{"compound": "Al2MgO4", "space_group": "Cm, monoclinic", "method": "r²SCAN + SOC", "valence spin splitting [meV]": 13, "conduction spin splitting [meV]": 0.00}
{"compound": "CsO5Sr2Ta", "space_group": "Immm, orthorhombic", "method": "r²SCAN + SOC", "valence spin splitting [meV]": 0.00, "valence spin splitting coefficient α [eV Å]": 0.00, "conduction spin splitting [meV]": 0.00, "conduction spin splitting coefficient α [eV Å]": 0.00}